First-principles data

In3AsSb2 (space group P3m1), Pb substituting for In (next to 3 As and 1 Sb), 16.7% Pb by GGA-PBEsol → unit cell dimension a 4.584 Å, cell length c 11.07 Å, average distance from the impurity site to the 4 nearest atoms 2.822 Å, per-atom volume change ΔV/V_0 3.389 %
InGaAl₂P₄ (space group P3m1, trigonal) by r²SCAN0 → theoretical largest E_g near the Fermi energy 2.916 eV, theoretical E_LUMO − E_HOMO 2.916 eV
Mg2CdHgTe4 (space group P1), neutral Te vacancy (next to 2 Cd and 2 Mg), 32-atom cell by HSE06@PBE → theoretical largest E_g near the Fermi energy 2.038 eV, theoretical E_LUMO − E_HOMO 2.038 eV
Ge₂ScSbTe₅ (space group Cm, monoclinic), (010) slab, 11.9 Å film by GGA-PBEsol → theoretical minimum vertical band gap 0.848 eV
Pt₆Si₂Ge (space group P6̄, hexagonal) by r²SCAN (remark: doubtful: the cell and its end members may not have kept one structure) → ΔH_mix relative to Pt₂Ge (P6̄2m) and Pt₂Si (P6̄2m) -10.07 meV per atom
tin diselenide, substitutional Zr impurity at the Sn site in a sheet, 1 in 12 by GGA-PBEsol → theoretical largest E_g near the Fermi energy 0.522 eV, theoretical E_LUMO − E_HOMO 0.522 eV
TlGaSSe, sheet by GGA-PBE (remark: doubtful) → CBM depth below vacuum 4.83 eV
Sb4Se3Te3 (space group C2/m), sheet, 1 layer by PBE+D3 → hole effective mass (harmonic mean over directions) 0.778 mₑ
Bi₄Se₃SCl₄ (space group Pm, monoclinic) by LDA (remark: doubtful: it includes the strain energy of another functional's geometry) → ΔH_mix relative to BiSCl (Pnma) and BiSeCl (Pnma) 3.171 meV per atom
Ge₈S₄Te₃Se (space group Cm, monoclinic) by rev-vdW-DF2 → theoretical E_gap 0.71 eV
TiGeSi2N4O2 (space group P1) by SevenNet-l3i5 (machine-learned potential) → Hill-averaged shear modulus G_H 55.85 GPa, Young's modulus E in the Hill approximation 139.8 GPa, highest phonon frequency at q = 0 for the cell used in the calculation 951.1 cm-1
ScAl₂InO₆ (space group R3, rhombohedral), neutral Al monovacancy (site 2 of 2), 40-atom cell, from the pure elements by GGA-PBEsol → energy of formation 12.41 eV
aluminum niobate (space group I4̄m2, tetragonal) by mBJ (remark: doubtful) → hole effective mass (harmonic mean over directions) 5.046 mₑ
La₅Sb₃ (space group P6₃/mcm, hexagonal), neutral La self-interstitial, 32-atom cell, La-rich by PET-OMat-S (machine-learned potential) → energy of formation 1.19 eV
MoWS4, neutral S-on-W antisite in a sheet, 36-atom cell, from the pure elements by r²SCAN → energy of formation 6.35 eV
K₂NaCl₃ (space group P3̄m1, trigonal), substitutional Cd impurity at the Na site, 1 in 4 by PET-OMat-S (machine-learned potential) → ΔE_sub 3.00 eV
NbW₃ (space group Cmmm, orthorhombic), (010) slab, 6.8 Å film by GGA-PBEsol → DOS near E_F (about ±0.2 eV) 0.979 states/eV per atom
In4GaAlN6 (space group P3m1), neutral In vacancy (site 3 of 4), 36-atom cell, from the pure elements by r²SCAN (remark: doubtful: it includes the strain energy of another functional's geometry) → energy of formation 6.10 eV
CFTS (space group Fmm2, orthorhombic) by GGA-PBE → largest single-site spin moment (m_max) 3.099 μ_B
GeSn3Si2N8 (space group C2), neutral Si-on-Sn antisite (site 2 of 2), 28-atom cell by GGA-PBE → theoretical largest E_g near the Fermi energy 1.248 eV, theoretical E_LUMO − E_HOMO 1.248 eV
ScAlN2 (space group R-3m), (10-10) surface, 4.4 Å film by GGA-PBEsol → average nearest-neighbour interatomic distance 1.932 Å, z_max − z_min of the slab's atomic positions 3.938 Å, min. internuclear distance 1.773 Å
Ti₂Nb₃N₅ (space group P6̄m2, hexagonal) by PBE+SOC → DOS near E_F (about ±0.4 eV) 0.440 states/eV per atom
silver subfluoride (Ag2F) (space group P-3m1), Na substituting for Ag, 5.56% Na by LDA (remark: doubtful: the k-mesh, or the interpolation on it, may be too coarse) → DOS near E_F (about ±0.4 eV) 0.116 states/eV per atom
L10 NiFe by r²SCAN → DOS near E_F (about ±0.4 eV) 0.558 states/eV per atom, spin polarization near the Fermi level -55.28 %, largest single-site spin moment (m_max) 2.897 μ_B; vs experimental value: Fe0.5Ni0.5 (alloy, Fm-3m): ordered moment 2.6 μB (for Fe, neutron diffraction and magnetometry)